{"compound": "alpha′-Ga₂S₃", "space_group": "#9", "method": "r²SCAN", "remark": "signs depend on the cell's orientation", "nonlinear optical coefficient d33 [pm/V]": 27.4, "nonlinear optical coefficient d11 [pm/V]": -18.2, "nonlinear optical coefficient d12 [pm/V]": 18.0, "nonlinear optical coefficient d32 [pm/V]": -12.4, "nonlinear optical coefficient d31 [pm/V]": -9.84, "nonlinear optical coefficient d13 [pm/V]": 1.24}
{"compound": "MgZn4S5", "space_group": "P3m1", "method": "r²SCAN", "remark": "signs depend on the cell's orientation", "nonlinear optical coefficient d33 [pm/V]": -6.66, "nonlinear optical coefficient d31 [pm/V]": 3.22, "nonlinear optical coefficient d22 [pm/V]": -1.66}